Computed values

Crystal  Space group  System  Functional  Remark  Result
LaNi3Cu2  P6/mmm  (11-20) surface, no spin  PBEsol  -  surface formation energy 1.82 J/m²
Fe₄Li₉Na₈O₁₆  #1  -  r2SCAN+U  -  bulk modulus K 60 GPa
antifluorite K2O  Fm-3m  -  r2SCAN  -  net spin moment 0.00 μ_B/atom
In₂NiSn₄Y₂  #65  (010) surface plane  RPBE  -  ΔE_H (RPBE) 0.03 eV; RPBE adsorption energy of OH -1.41 eV; relative adsorption energy Ead(H) − Ead(OH) at the RPBE level 1.43 eV
Rb2Zn2O3  C2/m  (001) surface  r2SCAN  -  ionization potential 2.20 eV
Sr2IrO4  I4/mmm  (100) surface  r2SCAN  -  work function φ 3.80 eV
beta′-AgZn  -  (110) surface plane  RPBE  relaxed again to a volume 9% larger than its try's  ΔE_H (RPBE) 0.35 eV; RPBE adsorption energy of OH 0.28 eV; relative adsorption energy Ead(H) − Ead(OH) at the RPBE level 0.07 eV
Cd₂CuGaTe₄  #31  -  r2SCAN  -  E_form -0.44 eV/atom